{"formula": "ZrO2:Ba,Nb (6.25 and 12.5 cat%, respectively) in the monoclinic P21/c phase", "case": "stress-free, one quasi-random Zr26Nb4Ba2O64 cell", "xc": "r²SCAN+rVV10", "effective coordination number (ECN) of Nb": 6.2, "mean bond length of niobium atoms [Å]": 2.031, "effective coordination number (ECN) of Zr": 6.6, "mean bond length of zirconium atoms [Å]": 2.142, "effective coordination number (ECN) of Ba": 6.8, "mean bond length of barium atoms [Å]": 2.499}